Within DFT-HSE06, Ga4GeO4 [I-4] is found to have a calculated smallest direct gap of 2.112 eV.

Within r2SCANh, Na3VO4 [I-42m] is found to have a calculated smallest direct gap of 5.426 eV.